Simulation summary

Ga_As–Ga_As in zinc blende GaAs (F-43m, #216) (charge -1, spin 1/2, about C1 symmetry, nucleus: As with 4 Ga at 2.45 to 2.47 Å, 3.99 Å from the atom with the most spin) was studied in HSE06 (remark: sensitive to the k-mesh; rough, as it's sensitive to the k-mesh; the isotropic part lacks core polarization; in a test radical the isotropic part was over 25% off the all-electron value), where its isotropic ⁷⁵As hyperfine coupling a equals 22.4 MHz and its axial ⁷⁵As hyperfine coupling b (A∥ = a + 2b) equals 14.7 MHz.